Calculated properties

compound, case, functional, remark, "log10 of the net rate per site in s⁻¹ at 150 °C, ignoring competing reactions", "log10 of the net rate per site in s⁻¹ at 250 °C, ignoring competing reactions", "log10 of the net rate per site in s⁻¹ at 350 °C, ignoring competing reactions"
clean Ru(0001) surface, "reaction Ru(tmm)(CO)3 → Ru(tmm)(CO)2* + CO* (Ru(tmm)(CO)3 = tricarbonyl(trimethylenemethane)ruthenium) at a full inhibitor layer of acetylacetone (enol) (bound by Hacac → C5H7O2* + ½ H2; 2.5 per nm²), less one molecule per cell,, 1.57 nm² slab cell, gas phase at 10 Pa", transition-state theory on optB88-vdW//r2SCAN+rVV10, "not checked against measurements; from a constrained structure, not a true saddle; the top may be a constrained point on the way into the layer; with estimated vibrations", -1.2, -1.2, -1.1